Simulation summary

Task: estimate the r²SCAN+U result for PuNpSr2O6 [P21/c].
Answer: average partial charge on strontium by Bader partitioning 1.61 e, average partial charge on neptunium by Bader partitioning 2.47 e, average partial charge on plutonium by Bader partitioning 2.40 e and average partial charge on oxygen by Bader partitioning -1.35 e

Task: estimate the r²SCAN result for Ag2RbF3 [Pmmn].
Answer: minimum silver–fluorine bond distance d_min 2.32 Å and minimum rubidium–fluorine bond distance d_min 2.84 Å

Q: What does r²SCAN+rVV10 give for VTe4At [P-1]?
A: The distance to the convex hull is 56 meV atom⁻¹, the mass per unit volume is 6.40 g cm⁻³ and the E_form (SOC) is -0.215 eV/atom.

Task: estimate the r²SCAN result for Ta2Cr3Co [R-3m].
Answer: magnitude of the spin contribution to the chromium magnetic moment in the presence of SOC 0.62 Bohr magnetons, magnitude of the spin contribution to the cobalt magnetic moment in the presence of SOC 1.63 Bohr magnetons and net μ_spin (SOC) 3.48 μB per formula unit